First-principles data

PBE0-D3(BJ)//ωB97X-D3(BJ) gives the gas-phase dissociative electron attachment e⁻ + SiMe3(acac) → SiMe3 + acac⁻ (acac: acetylacetonato) (remark: not checked against measurements) a thermodynamic energy threshold E$_{thr}$ at 0 K of 1.33 eV.

PBEsol on rescaled r²SCAN geometries gives a free-standing 1.09 nm thick (110) film of Ir in Fm-3m (8 atomic layers, with 9.5 F atoms/nm² adsorbed in an ordered layer on the top face) (remark: functionals differ widely on its moments) a Fermi-level DOS normalized per conductor atom of 1.18 states/(eV atom).

r²SCAN+rVV10 predicts that the reaction SiH2Cl2(g) → SiH2Cl* + Cl* (dissociative adsorption) at the two atoms of one dimer (bare Si and bare Si) on otherwise H-covered Si(001)-2×1, with one Ge atom just under the site (2.36 nm² cell) has a ΔZPE‡ (transition state minus adsorbed state) of -0.01 eV, a ZPE correction to the transition state energy, referenced to the separated reactants of 0.00 eV, a zero-point vibrational energy (ZPVE) correction to the adsorption energy of the reactant before it reacts of 0.01 eV and a ZPE contribution to the overall reaction energy, from the separated reactants to the product of 0.02 eV.

r²SCAN on r²SCAN+rVV10 geometries gives a Cl atom (in Cl3HfOZn; bonded to Hf; one of 3 alike) of the adsorbed product of the step Zn-O-H* + HfCl4 → Zn-O-HfCl3* + HCl (earlier: ZnMe2 binds at O-H and loses Me as CH4, then H2O replaces the grafted group's Me with OH, releasing CH4) on (101)-oriented α-cristobalite SiO$_2$ with a single-silanol surface concentration of 4.9 × 10¹⁴ cm⁻² (surface coverage 0.61 nm⁻²) (remark: the product may have lower forms) a ground-state partial charge on Cl from Bader analysis of -0.64 e, a net Bader charge of the core-ionized chlorine atom, core-hole charge included of 0.10 e, an increase in the adsorbate's Bader electron population with the core hole (an overestimate of the charge transfer) of 0.06 and a CLS_max − CLS_min for Cl 2p3/2 over like atoms (initial state) of 0.40 eV.

transition-state theory on r²SCAN+rVV10 gives the reaction O-H* + Ru(EtCp)2 → O-Ru(EtCp)* + EtCpH (Ru(EtCp)2 = bis(ethylcyclopentadienyl)ruthenium) on amorphous HfO$_2$ with 6.7×10¹⁴ OH/cm² (surface cell area 1.19 nm², p = 10 Pa) (remark: this method missed its lab check on sticking probabilities; crowded by its periodic images; one patch of a glass that a learned potential made) an Arrhenius activation energy of the surface reaction starting from the adsorbed state at 250 °C of 2.02 eV, a log10 A (s⁻¹), reaction from the adsorbed state, 250 °C of 11.8 and a log10 of the rate constant from the adsorbed state in s⁻¹ at 250 °C of -7.6.

rev-vdW-DF2 predicts that NO adsorbed on Si-terminated hexagonal MoSi2(10-11) (remark: some starts fell apart, so it may be short-lived) has a change in zero-point energy upon adsorption of 0.06 eV, a Bader charge on the adsorbate (net) of -2.27 e, a change in work function due to adsorption of one adsorbate per 1.07 nm² of 0.11 eV and a wavenumber of the stiffest harmonic adsorbate mode of 627 1/cm.

r²SCAN-D4//PBE0-D3(BJ) gives the gas-phase reaction MoO(OtBu)4 → MoO(OtBu)3 + OtBu (remark: not checked against measurements) a reaction enthalpy for bond cleavage at 298 K of 254.6 kJ mol⁻¹.

optB88-vdW//rev-vdW-DF2 predicts that SiH3N(CH3)2 adsorbed on Si-terminated C49-TiSi2(021) (axes a < c < b) (remark: the same calculation in rev-vdW-DF2 missed its lab check; the surface itself rearranges) has a binding energy to the surface (negative if bound) of -1.17 eV and an energy of formation from CH$_4$(g), NH$_3$(g), SiH$_4$(g) and H$_2$(g) of 0.41 eV.